DFT results

Q: What does r2SCAN+rVV10 give for the (210) surface of rock-salt SnTe (space group Fm-3m)?
A: The surface energy is 0.39 J/m².